Simulation summary

copper (Fm-3m, #225), decohesion at a (100) layer of zirconium atoms substituting for copper, Zr coverage 3.92 atoms nm⁻² or 1 per 4 primitive 1×1 cells, no net cell charge, cleavage through a 1.79 Å interlayer gap by RPBE on rescaled r2SCAN geometries (remark: the same calculation in r2SCAN missed its lab check) -> change in relaxed work of separation per Zr atom (bulk-to-surface segregation energy, negative if embrittling) -0.09 eV, relative change in relaxed cleavage energy compared with the pristine crystal -2.1 %